Simulation summary

- PbThF6 (space group P-6): HSE06 calculated smallest direct gap 7.32 eV, density 6.66 g/cm^3, E_hull (compound itself excluded from the hull) 11 meV atom⁻¹
- Cs2Zn3SnAs4 (space group P4_2/mcm): HSE06 calculated smallest direct gap 0.42 eV
- Rb2MnSe2 (space group Ibam): HSE06 calculated smallest direct gap 3.20 eV
- terbium(III) sulfide (space group R-3c): HSE06 (remark: 4f levels left out) calculated smallest direct gap 3.58 eV
- K2TlSb (space group Fm-3m): HSE06 calculated smallest direct gap 1.19 eV
- P4O6S2 (space group C2/c): r2SCAN+D4 calculated smallest direct gap 3.50 eV
- BaAg2O2 (space group I4_1/amd): r2SCANh calculated smallest direct gap 2.92 eV, density 6.92 g/cm^3, E_hull (compound itself excluded from the hull) -8 meV atom⁻¹
- gallium trichloride (space group C2/m): r2SCAN+D4 calculated smallest direct gap 4.79 eV
- Cs2CdPtCl6 (space group I4/mmm): HSE06 calculated smallest direct gap 2.83 eV
- ZnAl2Se2S2 (space group C2): HSE06 calculated smallest direct gap 3.55 eV, density 3.52 g/cm^3, E_hull (compound itself excluded from the hull) 13 meV atom⁻¹
- La2MgPdO6 (space group P2_1/c): PBE calculated smallest direct gap 1.62 eV
- C7H8S2 (space group P1): r2SCAN+D4 calculated smallest direct gap 3.60 eV
- Cr3O4(OH)2 (space group Cm): r2SCAN calculated smallest direct gap 0.35 eV
- lithium tetrafluoroborate (space group I-4): r2SCAN calculated smallest direct gap 9.23 eV
- PaOF3 (space group Cmcm): HSE06 calculated smallest direct gap 5.31 eV
- Sm2CoCrO6 (space group P21/c): r2SCAN (remark: 4f levels left out) calculated smallest direct gap 0.59 eV